Simulation summary

According to DFT (PBEsol), Cu4Ag2NiCo (Pm, #6) has a magnetic moment of 0.3 μB/atom.
At the DFT (PBEsol) level, Fe5Co2MnPtNi (Pm) (remark: doubtful) shows a magnetic moment of 1.9 μB/atom.
At the DFT-LDA level, an Au2Ti(110) slab (I4/mmm, #139) (9.7 Å film) shows a magnetic moment of 0.0 μB/atom.
At the DFT (PBEsol) level, a PdCo3(100) slab (Imm2, #44) (3.9 Å film) shows a magnetic moment of 1.5 μB/atom.
At the DFT (PBE) level, CrCuF4 (Cmmm, #65) shows a magnetic moment of 0.5 μB/atom.
According to WC, manganese aluminium boride MAB phase (Cmmm, #65) has a magnetic moment of 0.1 μB/atom.
At the DFT (PBEsol) level, a NiCoFe(010) slab (Imm2, #44) (7.0 Å film) shows a magnetic moment of 1.7 μB/atom.
When Co (Fm-3m) is measured, the saturation moment per atom is 1.7 μB (close-packed cubic). According to DFT (PBE), cobalt metal (Co) (Fm-3m, #225) has a magnetic moment of 1.6 μB/atom.